Calculated properties

We ran ωB97X-D3(BJ) on gaseous TaF4(NiPr2)⁺ (doublet, cation of: (diisopropylamido)tetrafluorotantalum) (remark: the ion is at best metastable) and found that its maximum Hirshfeld spin population ρ_s(F) is 0.02 and its Hirshfeld α−β spin population on the diisopropylamido ligand is 0.94.